Compound	Space group	Case	Theory	Result	experimental value
FeCoNi	P2/m	-0.8% uniaxial strain along [001]	WC	density of states within about 0.2 eV of the Fermi level 0.831 states/eV per atom; spin polarisation near the Fermi level -59.82 %; largest spin moment on one atom 2.640 μB	-
MgHf₂O₅	Cmcm	-	PBEsol	volume 13.1 Å³/atom	-
Ge₂SbSe₂I₃	Cmcm	-	r²SCAN+rVV10	mean electron effective mass 0.30 m_e	-
silica (SiO₂)	Ima2	-	PBEsol	formation energy -2.76 eV/atom	SiO2 (alpha quartz, P3121): formation enthalpy -910.94 kJ/mol, or -3.1471 eV/atom
Pb₃Tl₂O₅F₂	I4/mmm	on the lattice of Pb3In2O5F2	PBEsol	hole mass (harmonic mean over directions) 0.648 m_e	-
ordered Ta₀.₂Nb₀.₈N	C2/m	at 10 GPa	r2SCAN	longest distance from Nb to its first shell of neighbours 2.370 Å; change in volume -3.028 %	-
CoCu	P6̄m2	-	EAM (force field)	elastic constant C44 49.46 GPa; Poisson's ratio (Hill average) 0.311; longitudinal speed of sound in a polycrystal 5.010 km/s; transverse speed of sound in a polycrystal 2.624 km/s; elastic Debye temperature 387.3 K	-
AlBN₂	P6̄m2	-	vdW-DF-cx	volume 11.9 Å³/atom	-
SnGeSi2S8	Imm2	-	PBEsol	density 3.600 g/cm³; mean distance to the nearest neighbour 2.276 Å; lattice constant a 8.152 Å; lattice constant b 8.204 Å; lattice constant c 6.951 Å; mean distance from the S site to its 3 nearest neighbours 2.400 Å	-
titanium (Ti)	P6/mmm	+3% biaxial strain in the (10-10) plane, other dimensions held	PET-OMAD-S (machine-learned potential)	energy relative to the unstrained cell 20.67 meV/atom; mean in-plane stress, positive in tension 6.676 GPa	-
SrAl₂HfO₆	R32	at 12 GPa	PET-OMAD-S (machine-learned potential)	volume 9.6 Å³/atom	-
Cs₂AgLaCl₆	Fm3̄m	-	RPBE	volume 35.7 Å³/atom	-